We ran r2SCAN on ScHf4Ir2Cu3Sn2Ge3 (C2) and found that its formation energy from the elements is -0.61 eV atom⁻¹. We ran r2SCAN+U on triclinic CuCrMo2O8 (P-1, No. 2) and found that its formation energy from the elements is -1.82 eV atom⁻¹. We ran the study of doping limits (r2SCAN+rVV10, against HSE06's band edges) on orthorhombic CuInTeS (I212121, No. 24) and found that its n-type Fermi-level pinning position below the conduction band edge is 0.02 eV and its Fermi-level limit for hole doping, measured upward from the top of the valence band is -0.29 eV. When cubic NiCu12Ga3 (Im-3m, No. 229) is calculated with r2SCAN, the formation energy from the elements is -0.06 eV atom⁻¹. We ran r2SCAN on a neutral missing oxygen atom in cubic pyrochlore Sc2Ge2O7 and found that its net magnetic moment of the vacancy supercell relative to the pristine supercell is 0.00 Bohr magnetons. We ran HSE06 on pyrochlore Pb2Ta2O7 and found that its computed electronic band gap is 2.56 eV. When the (110) surface of Sr3SbBr3 (Pm-3m) is calculated with r2SCAN, the surface energy σ is 0.42 J/m². We ran HSE06 on orthorhombic Ca3GeS4 (Pmn21, No. 31) and found that its computed electronic band gap is 1.69 eV.